Compound  Symmetry  Theory  Formation energy per atom [eV atom⁻¹]
monoclinic K₃Po₃Si  #12  r²SCAN+rVV10  -0.8
orthorhombic AsBiCa₄N  #63  r²SCAN+rVV10  -1.2
orthorhombic NiSc₃  #71  DFT (r2SCAN)  -0.2
triclinic BaF₈Hg₂Li  #2  DFT (r2SCAN)  -2.3
tetragonal AgBi₂NaS₄  #119  DFT (r2SCAN)  -0.6
monoclinic C₂H₈N₁₀O₄  #14  r²SCAN+rVV10  -0.1
tetragonal AuF₅Rb₂  #123  DFT (r2SCAN)  -2.1
monoclinic Al₄Au₂Y₃  #12  DFT (r2SCAN)  -0.7